ScTiIn2 in P4/mmm by r²SCAN -> absorption of a small sphere in water (400 to 700 nm) 14 μm²/μm³, absorption of a small sphere in water (700 to 1350 nm) 5.4 μm²/μm³
RuIr2Te6 in C2/m by r²SCAN -> absorption of a small sphere in water (400 to 700 nm) 8.3 μm²/μm³, absorption of a small sphere in water (700 to 1350 nm) 2.2 μm²/μm³